First-principles data

| crystal | symmetry | system | theory | remark | result |
|---|---|---|---|---|---|
| A-La2O3 | - | Cr_La, charge -2, spin 5/2, about C1 symmetry, nucleus: La with 7 O at 2.35 to 2.95 Å, 3.37 Å from the atom with the most spin, mean of 2 alike | DD-PBE0 on HSE06 geometries | hardly checked against measurements for such a metal; this charge is never the stable one; the ground state is unsure; the isotropic part lacks core polarization | isotropic part of the ¹³⁹La hyperfine tensor 2.01 MHz; anisotropic ¹³⁹La hyperfine coupling constant b (A∥ = a + 2b) 0.74 MHz |
| polar orthorhombic HfO2 | No. 29 | H_i–H_i complex, charge -2, C1 symmetry, local vibrational mode: the 3rd highest of 6 | PBEsol at r²SCAN's lattice | - | harmonic mode frequency ω (96-site supercell, Brillouin zone sampled at one point) 1351 cm⁻¹ |
| P21/c polymorph of HfO2 with an overall cation-site Y occupancy of 12.5%, a compensating O-site vacancy fraction of 3.12% and the dopants ordered to fill contiguous cation planes one at a time, perpendicular to the polar polymorph's c axis | - | variable-cell relaxation to zero stress, Hf28Y4O62 supercell | HSE06 on r²SCAN+rVV10 geometries | not checked against measurements | calculated band gap Eg (counting any defect levels) 5.4 eV |
| monoclinic Ga2O3 | - | Li_Ga–Zr_Ga complex, charge -1, on the Ga site with 6 O at 1.94 to 2.07 Å, atom: Zr with 6 O at 1.94 to 2.28 Å, part of the defect | PBEsol ΔSCF on r²SCAN geometries | such values missed their lab check, which had only other elements | Zr 3d XPS chemical shift vs. Zr on the Ga site (q = +1) -1.06 eV |
| amorphous gallium zinc oxide with an atomic Ga:Zn ratio of 1:1 | - | Zn atom (bonded to 4 O at 1.92 to 2.01 Å), quenched, defect-free, sample ID 7 | HSE06 on r²SCAN geometries | such values missed their lab check; a learned potential made the glass | ⁶⁷Zn quadrupole coupling C_Q (eQV_zz/h) 16.4 MHz |
| 4H-SiC | - | Mg_Si–O_i complex, 4H polytype, charge state -1, point group Cs | PBEsol at r²SCAN's lattice | - | length of the defect's O-C bond 1.358 Å |
| clean (111) surface of silver | - | band of the symmetric Si-C stretch of CH3 bonded to Si (one mode per cell) at the reacting site after the step SiMe3(NMe2) → SiMe3* + NMe2*, simulation cell of 1.2 nm² | rev-vdW-DF2 | such values missed their lab check in r2SCAN+rVV10; the product may have lower forms | ν̃_harm 587 cm⁻¹ |
| cubic Y2O3 | - | Ti_i, lowest-energy structure on the migration pathway | HSE06 | depends on the cell's size; not checked against measurements | relaxation volume in charge state +4 with the Fermi level at the valence band maximum 22.5 Å^3; relaxation volume for q = +4, EF at the CBM 41.1 Å^3 |